Al₂B₄Hf₃ [R32, No. 155], -1.6% uniaxial deformation along [1-100]; PET-OMAD-S (machine-learned potential) (remark: without LO-TO splitting); ω_max(Γ): 765 1/cm
S₂TaTe₂W [P3m1, No. 156]; vdW-DF-cx+SOC; DOS near EF (about ±0.2 eV): 0.493 states/eV per atom
In₂N₄SnZn [I-4, No. 82]; r2SCAN; ΔEf: -0.08 eV/atom
Cd₃Mg₂S₄Se [R3m, No. 160]; HSE06; ΔEf: -1.08 eV/atom
Cu2SnTe3 [Imm2]; HSE12s; volume: 29.2 Å3/atom
LiVF6 [C2/m], +1.2% uniaxial strain along [001]; r2SCAN; static k value: 7.3
Al₄As₄InP [R3m, No. 160], ε_biax = +2% in the (0001) plane; r2SCAN; strain-induced change in total energy: 9.242 meV/atom; average in-plane normal stress (+ tensile, − compressive): 3.081 GPa
MoNbSeTe₃ [P3m1, No. 156], ε_biax = -3% in the (0001) plane; rVV10 (remark: without LO-TO splitting); ω_max(Γ): 273 1/cm
AlB₃N₄ [P-4m2, No. 115]; r2SCAN (remark: without LO-TO splitting); ω_max(Γ): 1184 1/cm
GeO₄Ti [Pmn2₁, No. 31]; r2SCAN (remark: without LO-TO splitting); ω_max(Γ): 836 1/cm
Mg₂O₈SiSnZn₂ [C2/m, No. 12]; SevenNet-l3i5 (machine-learned potential); B0: 153 GPa
HfInSb [P4/nmm, No. 129]; PET-OMat-S (machine-learned potential) (remark: without LO-TO splitting); ω_max(Γ): 171 1/cm
Se₃Sn₂Te₅W₂ [Pm, No. 6]; optB88-vdW; DOS near EF (about ±0.4 eV): 0.379 states/eV per atom
Cr₄NbTa [F-43m, No. 216], in the unit cell of HfNbCr₄; r2SCAN; DOS near EF (about ±0.2 eV): 0.941 states/eV per atom
AsLaRu₂Si [I4mm, No. 107], P = 2 GPa; r2SCAN (remark: without LO-TO splitting); ω_max(Γ): 378 1/cm
C₂CdGe₃ [P3m1, No. 156], P = 5 GPa; PBEsol; lowest ω_opt(Γ) (< 0 if imaginary): 57.56 1/cm